First-principles data

oxygen vacancy in an O-rich W(110)/a-HfO2/W(110) stack (6.2 additional O per nm²), within the amorphous HfO2 layer, d = 4.0 Å from the electrode's outermost plane, interface 1, 4 Hf neighbours, 8.8×10¹³ cm^-2 by LAK (remark: one site in one model; only metastable here; includes a wider rearrangement of the stack; not checked against measurements) → defect formation energy at the electrode Fermi level, referenced to O2 molecules 6.07 eV, scavenging energy for moving this site's O to an interstitial site inside the electrode (negative = favourable) 6.56 eV, energy change on moving this site's O atom to the closer interface (negative if energetically favorable) 2.19 eV
H replacing O in the TiN(001) / a-HfO2 / TiN(001) stack with 5.2 O atoms per nm² in excess, d = 2.6 Å from the electrode's outermost plane, interface 1, 1 Hf + 1 Ti coordination, 8.6×10¹³ cm^-2 by LAK (remark: one site in one model; the defect moves or rebonds away from this site; not checked against measurements) → E_f at the electrode's EF (H2 and O2 molecule references) 3.81 eV
interstitial O in a stack of amorphous Al2O3 between Mo(110) electrodes with 6.2 more O per nm², 3.5 Å from the electrode's outer plane at interface 1, in the amorphous Al2O3, 8.9×10¹³ per cm² by LAK (remark: one site in one model; the defect moves or rebonds away from this site; only one void was searched; not checked against measurements) → defect formation energy at the electrode Fermi level, referenced to O2 molecules -4.66 eV
oxygen vacancy in an O-rich Ru(0001)/a-SiO2/Ru(0001) stack (1.1 additional O per nm²), within the amorphous SiO2 layer, d = 8.0 Å from the electrode's outermost plane, interface 2, 2 Si neighbours, 10.5×10¹³ cm^-2 by LAK (remark: one site in one model; not checked against measurements) → defect formation energy at the electrode Fermi level, referenced to O2 molecules 5.55 eV, scavenging energy for moving this site's O to an interstitial site inside the electrode (negative = favourable) 6.42 eV, energy change on moving this site's O atom to the closer interface (negative if energetically favorable) 2.68 eV
nitrogen interstitial in an orthorhombic Hf0.5Zr0.5O2 capacitor with W(001) electrodes, 1.5 Å from the outermost electrode layer at interface 1, areal density 7.5×10¹³ cm⁻² by r²SCAN (remark: one site in one model; not checked against measurements) → defect formation energy at the electrode Fermi level, referenced to N2 molecules -2.62 eV
one N atom replacing O in a Mo(110)/m-HfO2(010)/Mo(110) heterostructure enriched in O by 5.6 atoms/nm², N = 9.4×10¹³ cm⁻², m-HfO2 site coordinated to 3 Hf, 4.5 Å from the electrode's outermost plane at interface 1 by HSE (remark: one site in one model; not checked against measurements) → E_f at the electrode's EF (N2 and O2 molecule references) 3.62 eV
Cl on O's site in a stack of amorphous SiO2 between Mo(110) electrodes with 1.8 more O per nm², 8.7 Å from the electrode's outer plane at interface 1, in the amorphous SiO2, at a site bonded to 2 Si, 8.9×10¹³ per cm² by LAK (remark: one site in one model; the defect moves or rebonds away from this site; includes a wider rearrangement of the stack; a lone defect's would differ; not checked against measurements) → E_f at the electrode's EF (Cl2 and O2 molecule references) 4.81 eV
interstitial O in a stack with an a-HfO2 dielectric and Pt(111) top and bottom electrodes, 1.9 Å from the outermost electrode layer at interface 2, areal density 9.9×10¹³ cm⁻² by r²SCAN (remark: one site in one model; includes a wider rearrangement of the stack; not checked against measurements) → defect formation energy at the electrode Fermi level, referenced to O2 molecules -1.55 eV
C on O's site in a stack of monoclinic ZrO2(010) between TiN(001) electrodes with 5.5 more O per nm², 0.8 Å from the electrode's outer plane at interface 1, at a site bonded to 1 Ti + 2 Zr, 9.2×10¹³ per cm² by LAK (remark: one site in one model; the defect moves or rebonds away from this site; includes another atom's leaving its site; includes a wider rearrangement of the stack; not checked against measurements) → E_form at the electrode EF vs. graphite and molecular O2 4.84 eV
substitutional La on the Ti site in the Ti3AlC(001)/m-HfO2(001)/Ti3AlC(001) metal–insulator–metal stack, first atomic layer on the electrode side of interface 1, site bound to 4 Al, 1 C and 1 O, 7.5×10¹³ defects/cm² by HSE (remark: one site in one model; run without spin; a hybrid's energy for a metal is a doubtful reference; not checked against measurements) → defect formation energy at the Fermi energy of the electrode relative to double-hcp lanthanum and hcp titanium 0.65 eV